With r²SCAN on HSE06 geometries, we obtain for the point defect Bi_Y in cubic O3Y2 (charge +1, spin 1/2, on the Y site with 6 O at a mean 2.28 Å, about S6 symmetry, nucleus: Y with 6 O at 2.24 to 2.33 Å, 4.03 Å from the atom with the most spin, mean of 6 alike) (remark: this charge is never the stable one; the isotropic part lacks core polarization) an isotropic ⁸⁹Y hyperfine coupling a of -1.21 MHz and an axial ⁸⁹Y hyperfine coupling b (A∥ = a + 2b) of -0.37 MHz.